Simulation summary

Formula & Symmetry & Case & Functional & Remark & Result \\
\hline
GeMn2SiY & - & film with its surfaces parallel to the (100) planes, thickness ~8 Å, Re replacing the outermost Mn atoms & LDA & - & density of states N(E) averaged over approximately E_F ± 0.2 eV 0.830 states/eV per atom \\
ScNbGe & P4/nmm & (001) surface, 7.4 Å film & SCAN+rVV10 & - & density of states N(E) averaged over approximately E_F ± 0.2 eV 0.781 states/eV per atom \\
CHf2N2Zr & Immm & (100) surface plane, slab thickness = 9.7 Å & r2SCAN & - & density of states N(E) averaged over approximately E_F ± 0.2 eV 0.379 states/eV per atom \\
SnTi5 & - & film with its surfaces parallel to the (100) planes, thickness ~8 Å, Nb replacing the outermost Ti atoms & HISS & - & density of states N(E) averaged over approximately E_F ± 0.2 eV 0.887 states/eV per atom \\
FeLaSi3 & I4mm & - & HSE06 & - & density of states N(E) averaged over approximately E_F ± 0.2 eV 0.329 states/eV per atom \\
CoPRh & P4/nmm & (100) surface plane, slab thickness = 19.2 Å & r2SCAN+rVV10 & - & density of states N(E) averaged over approximately E_F ± 0.2 eV 0.804 states/eV per atom \\
IrTe6V2 & C2/m & (010) surface plane, slab thickness = 5.9 Å & r2SCAN & - & density of states N(E) averaged over approximately E_F ± 0.2 eV 0.481 states/eV per atom; spin polarisation near the Fermi level 7.84 %; maximum spin magnetic moment on a single atom 1.876 μ_B \\
Co3Ni3Pd & I4mm & (100) surface plane, slab thickness = 3.8 Å & PBEsol & - & density of states N(E) averaged over approximately E_F ± 0.2 eV 1.321 states/eV per atom; spin polarisation near the Fermi level -76.75 %; maximum spin magnetic moment on a single atom 1.960 μ_B \\
Sc4RhInGa2 & R-3m & (10-10) surface, 6.8 Å film & r2SCAN & - & density of states N(E) averaged over approximately E_F ± 0.2 eV 0.659 states/eV per atom \\
MoTi5Zn4 & P4/mmm & - & r2SCAN & - & density of states N(E) averaged over approximately E_F ± 0.2 eV 0.664 states/eV per atom \\
MoReSe4 & Pmmn & 2D sheet, 4 layers thick & rev-vdW-DF2 & - & density of states N(E) averaged over approximately E_F ± 0.2 eV 0.479 states/eV per atom \\
AlNNiO & P4/nmm & - & r2SCAN & - & density of states N(E) averaged over approximately E_F ± 0.2 eV 0.366 states/eV per atom; arithmetic mean of the Voigt and Reuss shear moduli 48.42 GPa; modulus of elasticity (Hill average) 132.9 GPa; elastic stiffness constant C11 336.4 GPa; elastic stiffness constant C12 165.3 GPa; elastic stiffness constant C13 177.6 GPa \\
GeSY & P4/nmm & (101) surface plane, slab thickness = 10.3 Å & LDA & doubtful & density of states N(E) averaged over approximately E_F ± 0.2 eV 0.215 states/eV per atom \\
Ru2Si2Zr & I4/mmm & (100) surface plane, slab thickness = 4.1 Å & PBEsol & - & density of states N(E) averaged over approximately E_F ± 0.2 eV 1.081 states/eV per atom \\
YRuZn2 & I4/mmm & (100) surface, 8.0 Å film & OFR2 & - & density of states N(E) averaged over approximately E_F ± 0.2 eV 0.668 states/eV per atom \\
CaIr2ScTa & I-4m2 & (100) surface plane, slab thickness = 4.3 Å & optB88-vdW & - & density of states N(E) averaged over approximately E_F ± 0.2 eV 1.086 states/eV per atom \\
Ca3Mg2Ag & P4/mmm & (110) surface, 10.5 Å film & r2SCAN+D3(BJ) & - & density of states N(E) averaged over approximately E_F ± 0.2 eV 0.840 states/eV per atom \\
Ir2RuY4 & R-3m & (10-11) surface plane, slab thickness = 8.1 Å & HSEsol & - & density of states N(E) averaged over approximately E_F ± 0.2 eV 0.489 states/eV per atom \\
Al4Ni3Ru2Ti & - & film with its surfaces parallel to the (110) planes, slab thickness of about 8 Å & LDA & - & density of states N(E) averaged over approximately E_F ± 0.2 eV 0.640 states/eV per atom \\
IrTaTi2 & P4/mmm & (110) surface plane, slab thickness = 6.5 Å & PBEsol & - & density of states N(E) averaged over approximately E_F ± 0.2 eV 1.426 states/eV per atom \\
Ge2La3PdSn3 & P-62m & (10-10) surface plane, slab thickness = 19.8 Å & HSE06 & doubtful: the cells may differ in a second way, such as a distortion that only some of them made, so their differences needn't come from the stated change & density of states N(E) averaged over approximately E_F ± 0.2 eV 0.326 states/eV per atom \\
MgRh2Bi4 & R-3m & - & r2SCAN & - & density of states N(E) averaged over approximately E_F ± 0.2 eV 0.460 states/eV per atom \\
AgIn8 & I4/mmm & (100) surface plane, slab thickness = 19.6 Å & r2SCAN+rVV10 & - & density of states N(E) averaged over approximately E_F ± 0.2 eV 0.385 states/eV per atom \\
Mn2NbZr & Fm-3m & - & r2SCAN-L & - & density of states N(E) averaged over approximately E_F ± 0.2 eV 0.700 states/eV per atom; average Fermi velocity 4.308 10⁵ m/s; spin polarisation near the Fermi level -45.59 %; maximum spin magnetic moment on a single atom 0.492 μ_B \\